{"formula": "AlN", "case": "Al self-interstitial, charge +2, spin 1/2, about C3v symmetry, nucleus: N with 4 Al at 1.88 to 1.90 Å, 4.72 Å from the atom with the most spin, mean of 3 alike", "xc": "PBEsol on HSE06 geometries", "remark": "this charge is never the stable one", "CQ(¹⁴N) [MHz]": 0.10, "spin-up minus spin-down electron count in the atom's Voronoi cell [electrons]": 0.005}